Calculated properties

formula & symmetry & case & method & remark & result \\
\hline
monoclinic HfO$_{2}$ & - & N-on-O substitution neighboring H at an interstitial site ($\mathrm{N_{O}}$–$\mathrm{H_{i}}$), lowest-energy configuration for each charge state & HSE06 hybrid DFT & the pair may not be bound; not checked against measurements & lowest principal value of the defect elastic dipole, q = -2, Fermi energy at the valence-band maximum (expansion positive) -0.5 eV; middle of the three eigenvalues of the elastic dipole P, charge state q = -2, Fermi level pinned at the VBM, P > 0 for expansion 4.6 eV; most positive principal value of the elastic dipole tensor for charge state -2, Fermi level pinned at the VBM (positive for an expansive defect) 14.2 eV \\
α-Al$_{2}$O$_{3}$ & - & Al vacancy ($\mathrm{V_{Al}}$), lowest-energy configuration for each charge state & r2SCAN meta-GGA & not checked against measurements & lowest principal value of the defect elastic dipole, q = -3, Fermi energy at the valence-band maximum (expansion positive) -1.8 eV; middle of the three eigenvalues of the elastic dipole P, charge state q = -3, Fermi level pinned at the VBM, P > 0 for expansion 16.3 eV; most positive principal value of the elastic dipole tensor for charge state -3, Fermi level pinned at the VBM (positive for an expansive defect) 16.3 eV \\
wurtzite GaN & P6$_{3}$mc & P-on-N substitution neighboring a N vacancy ($\mathrm{P_{N}}$–$\mathrm{V_{N}}$), in the energetically most favorable arrangement on its migration route & r2SCAN meta-GGA & a rival form or path lies close; a doubtful electronic state; not checked against measurements & lowest principal value of the defect elastic dipole, q = +1, Fermi energy at the valence-band maximum (expansion positive) 12.4 eV; middle of the three eigenvalues of the elastic dipole P, charge state q = +1, Fermi level pinned at the VBM, P > 0 for expansion 17.2 eV; most positive principal value of the elastic dipole tensor for charge state +1, Fermi level pinned at the VBM (positive for an expansive defect) 18.4 eV \\
GaInO$_{4}$Zn & P2/m & Si-on-Ga substitution neighboring an O interstitial ($\mathrm{Si_{Ga}}$–$\mathrm{O_{i}}$), chemically ordered cations, lowest-energy relaxed structure in each charge state & r2SCAN meta-GGA & not checked against measurements & lowest principal value of the defect elastic dipole, q = +1, Fermi energy at the valence-band maximum (expansion positive) -1.0 eV; middle of the three eigenvalues of the elastic dipole P, charge state q = +1, Fermi level pinned at the VBM, P > 0 for expansion 3.4 eV; most positive principal value of the elastic dipole tensor for charge state +1, Fermi level pinned at the VBM (positive for an expansive defect) 13.6 eV \\
O$_{4}$SiZr & I4$_{1}$/amd & Y-on-Zr substitution ($\mathrm{Y_{Zr}}$), lowest-energy configuration for each charge state & HSEsol & the supercell may bias an open shell's anisotropy; not checked against measurements & lowest principal value of the defect elastic dipole, q = +1, Fermi energy at the valence-band maximum (expansion positive) 12.3 eV; middle of the three eigenvalues of the elastic dipole P, charge state q = +1, Fermi level pinned at the VBM, P > 0 for expansion 13.1 eV; most positive principal value of the elastic dipole tensor for charge state +1, Fermi level pinned at the VBM (positive for an expansive defect) 18.1 eV \\
4H-SiC & P63mc & interstitial N next to interstitial O, in its lowest form at each charge & DD-r2SCAN & not checked against measurements & lowest principal value of the defect elastic dipole, q = +2, Fermi energy at the valence-band maximum (expansion positive) 12.2 eV; middle of the three eigenvalues of the elastic dipole P, charge state q = +2, Fermi level pinned at the VBM, P > 0 for expansion 13.4 eV; most positive principal value of the elastic dipole tensor for charge state +2, Fermi level pinned at the VBM (positive for an expansive defect) 48.9 eV \\
diamond cubic Si & - & substitutional Ge impurity neighboring a substitutional N impurity ($\mathrm{Ge_{Si}}$–$\mathrm{N_{Si}}$), lowest-energy configuration for each charge state & HSE06 hybrid DFT & - & lowest principal value of the defect elastic dipole, q = -1, Fermi energy at the valence-band maximum (expansion positive) -19.3 eV; middle of the three eigenvalues of the elastic dipole P, charge state q = -1, Fermi level pinned at the VBM, P > 0 for expansion -19.3 eV; most positive principal value of the elastic dipole tensor for charge state -1, Fermi level pinned at the VBM (positive for an expansive defect) 1.7 eV \\
tetragonal GeO$_{2}$ & - & Ru-on-Ge substitution ($\mathrm{Ru_{Ge}}$), lowest-energy configuration for each charge state & r2SCAN meta-GGA & the supercell may bias an open shell's anisotropy; not checked against measurements & lowest principal value of the defect elastic dipole, q = -1, Fermi energy at the valence-band maximum (expansion positive) 6.2 eV; middle of the three eigenvalues of the elastic dipole P, charge state q = -1, Fermi level pinned at the VBM, P > 0 for expansion 10.4 eV; most positive principal value of the elastic dipole tensor for charge state -1, Fermi level pinned at the VBM (positive for an expansive defect) 15.5 eV \\